Calculated properties

## Al₄NP₂Sb (P1)
r2SCAN results
ΔE_f: -0.5 eV per atom

## BaSn₃S₄ (Cmmm), fixed BaPb₃S₄ cell
PBEsol results
bulk modulus B: 46 GPa

## ScPo (scandium polonide) (P6₃/mmc)
r2SCAN results
remark: doubtful
mean Fermi velocity ⟨v_F⟩: 2.844 10⁵ m/s

## GeF4 (C2/c)
r²SCAN+D3(BJ) results
calculated electronic band gap: 6.6 eV

## Nb4WCr3N4 (Amm2)
r2SCAN results
longest N–X distance (X = first-shell neighbor): 2.344 Å

## NbS₂ (niobium disulfide) (Pa3̄)
r2SCAN results
remark: doubtful: it includes the strain energy of another functional's geometry
ΔE_f: -0.8 eV per atom
observed: NbS2 (phase not stated): formation enthalpy = -356 kJ/mol, or -1.23 eV/atom (298.15 K)

## Ti₂Te (Cmcm)
PBEsol results
cell volume per atom: 18 Å3/atom

## B2 VRu, optimized from the CsCl prototype
r2SCAN results
bulk modulus B: 273 GPa

## Rb₂PbTe₂ (Ibam), under biaxial strain of -0.75% in the (001) plane
HSE06 results
calculated electronic band gap: 1.9 eV

## C₃H₆NSb (C2/c), at a pressure of 4 GPa
r²SCAN+D3(BJ) results
longest H–X distance (X = first-shell neighbor): 1.085 Å
ΔV/V_0: -18.12 %

## Sr4Zn (I4/mmm)
PET-OMAD-S (machine-learned potential) results
Voigt–Reuss–Hill shear modulus: 10.71 GPa
Hill-averaged Young's modulus: 25.99 GPa
C11: 36.35 GPa
C12: 2.48 GPa
C13: 8.55 GPa
C33: 24.59 GPa

## Ti₂MnPt₂CuGa₂ (P4̄m2)
MACE-MPA-0 (machine-learned potential) results
cell volume per atom: 14 Å3/atom